| Formula | Symmetry | Theory | Energy of formation [eV/atom] |
|---|---|---|---|
| Li4Cu3AlP4 | P-43m | r²SCAN | -0.52 |
| AlLu<sub>3</sub>O<sub>6</sub> | R-3 | r²SCAN | -3.71 |